Ni4GeSi (P2_1/m, monoclinic); r2SCAN; volume: 11.1 Å3/atom
W5Ni2Rh2Ir7 (Pm, monoclinic); r2SCAN; volume: 14.1 Å3/atom